Computed values

Zr2TaSe5Te (Cm, no. 8), 2D sheet, 1 layer
functional: r²SCAN+D3(BJ)
cleaving energy: 0.38 J m-2

tungsten diarsenide (WAs2) (C2/m, no. 12), Pt on the W site, 5% Pt
functional: r²SCAN
a: 9.087 Å
b lattice parameter: 3.376 Å
c: 7.693 Å
⟨d⟩ from the doped site to its 11 NNs: 2.919 Å
relative change in mean atomic volume: 0.679 %

SrB2PtO6 (R-3), Ge substituting for B, 7.14% Ge
functional: GGA-PBEsol
total spin magnetic moment of the cell: 1 Bohr magnetons
maximum atom-resolved spin moment: 0.149 Bohr magnetons

Y6CoCu5 (Immm, no. 71)
functional: LDA
electronic DOS in a window of about ±0.4 eV centered on the Fermi energy: 0.737 states/eV per atom

TaMoN2 (P-3m1, no. 164), (10-10) surface, 12.4 Å film
functional: HSE
computed band gap Eg: 0.00 eV

BaCuSi (P213, no. 198), Sr on the Ba site, 1 in 8
functional: SevenNet-l3i5 (machine-learned potential)
substitution energy E_sub: -0.04 eV

TiCo3Al2 (P4/mmm, no. 123)
functional: r²SCAN
a: 2.892 Å
c: 8.590 Å
crystal density: 6.438 g/cm3
average distance from each atom to its closest neighbor: 2.487 Å
mean separation ⟨d⟩ between titanium and its 12 closest neighbors: 2.634 Å

YPo (Fm-3m, no. 225), (001) surface, 15.6 Å film
functional: GGA-PBEsol
electronic DOS in a window of about ±0.2 eV centered on the Fermi energy: 0.425 states/eV per atom

InSiS3 (P-31m)
functional: PET-MAD-S 1.6+D3(BJ) (machine-learned potential)
mean atomic volume: 21.6 Å3/atom

A15 Nb3Ge (Pm-3n), Ta substituting for Nb, 1 in 24
functional: HSE
remark: doubtful: the cells may differ in a second way, such as a distortion that only some of them made, so their differences needn't come from the stated change
electronic DOS in a window of about ±0.4 eV centered on the Fermi energy: 0.775 states/eV per atom

Ta2Pt4Ni3, (001) film, about 8 Å thick (on the ordered crystal's own axes), with Ru for the outermost Ni
functional: v2-sregTM
work function: 4.51 eV

La2Pt4Al3Sn (P-4m2, no. 115), neutral La on the Al site (4-fold site), 30-atom cell
functional: GGA-PBEsol
electronic DOS in a window of about ±0.4 eV centered on the Fermi energy: 0.587 states/eV per atom

PtAl3 (Pnma, no. 62), (100) surface, 3.4 Å film
functional: AM05
electronic DOS in a window of about ±0.2 eV centered on the Fermi energy: 0.446 states/eV per atom

RbNbCl6 (R-3, no. 148)
functional: HSE
computed band gap Eg: 3.48 eV

Pd2ZnIn (Fm-3m, no. 225)
functional: r²SCAN
a: 6.317 Å
crystal density: 10.36 g/cm3
average distance from each atom to its closest neighbor: 2.735 Å
minimum nearest-neighbour distance: 2.735 Å

Ba2CN2Br2 (C2/m), (010) surface, 9.2 Å film
functional: HSEsol
computed smallest direct gap: 4.097 eV

MgCu2SiS2Se2 (Fmm2)
functional: r²SCAN
heat of formation: -0.75 eV/atom

Co4ZnGa3 (P4/mmm)
functional: HSE
electronic DOS in a window of about ±0.4 eV centered on the Fermi energy: 0.212 states/eV per atom

Ti3Ni3GeSi2, (10-10) film, about 10 Å thick (on the ordered crystal's own axes), with Sn for the outermost Si
functional: HISS
electronic DOS in a window of about ±0.2 eV centered on the Fermi energy: 0.507 states/eV per atom

ZrGeO4 (I41/a), Co substituting for Zr, 10% Co
functional: r²SCAN
computed maximum gap around the Fermi energy: 2.638 eV
computed gap between the highest occupied and lowest unoccupied levels: 0.462 eV

SnGe3 (Imm2), (010) surface, 6.8 Å film, hydrogen-capped
functional: HSE
computed smallest direct gap: 0.574 eV

Ta3Mo5 (I4/mmm, no. 139)
functional: EAM (force field)
mean atomic volume: 16.4 Å3/atom

boron monoselenide (BSe) (Fmm2, no. 42)
functional: r²SCAN+D3(BJ)
heat of formation: -0.20 eV/atom

HoCu2Si2 (I4/mmm, no. 139)
functional: HISS
computed band gap Eg: 0.00 eV